With r²SCAN, we obtain for an O atom (bonded to 1 In, 1 Ga and 1 Zn; 3.67 Å from the defect) at interstitial H (charge -1; as H on metal; nearest metals Zn at 1.7 Å, Zn at 1.8 Å, Ga at 3.0 Å, Ga at 3.0 Å and Zn at 3.2 Å) in glassy InGaZnO<sub>4</sub> (remark: such values missed their lab check; a learned potential made the glass; usually not the lowest form at this charge) an electric quadrupole coupling constant C_Q of the O-17 nucleus of 4.64 MHz and a quadrupolar asymmetry parameter η<sub>Q</sub> of 0.30.